DFT results

[PET-OMat-S (machine-learned potential)] monoclinic Fe2Pt2PdNi [Cm], +3.6% uniaxial strain along [100]: energy relative to the unstrained cell = -1.204 meV/atom, uniaxial stress, positive in tension = 3.983 GPa